Calculated properties

hydroxylated m-HfO₂(1̄11) (2.3 terminal OH nm⁻², 2.3 bridging OH nm⁻²), reaction O-H* + SiMe3(NHSiMe3) → O-SiMe3* + SiMe3(NH2) (first ligand exchange), in-plane supercell area 1.31 nm²
functional: r2SCAN+rVV10
remark: this method missed its lab check on barriers; a higher saddle may lie on the way; a more strongly bound state lies off this path; other bonds change too; the barrier may be largely the molecule's release from another site
barrier height referenced to the adsorbed state: 0.73 eV

α-SiO₂ (quartz) (101̄0) with 7.6 vicinal Si–OH per nm², etch step (*O)SiF3 + HF(g) → *OH + SiF4(g) (HF breaking the last Si-O back bond, with a neighbouring group of the surface as the proton's relay; once the site has reacted with 2 HF), A_cell = 1.31 nm²
functional: r2SCAN+rVV10
remark: this method missed its lab check on barriers; a higher saddle may lie on the way; other bonds change too; the saddle covers only a later part of the step
E_act (adsorbed reactants → TS): 0.63 eV
ΔE_TS vs. isolated reactants: -0.03 eV